Simulation summary

MACE-MPA-0 (machine-learned potential) predicts that O6 Si2 Sn1 [#5] has a SiO₂–SnO₂ mixing energy (P3221 endmembers as reference) of 5.022 meV per atom.